Computed values

Task: estimate the RPBE//rev-vdW-DF2 result for BF$_{3}$* → BF$_{2}$* + F* on Mo(110).
Answer: activation barrier from the adsorbed reactant 0.40 eV and energy of the transition state relative to the gas-phase reactant 0.45 eV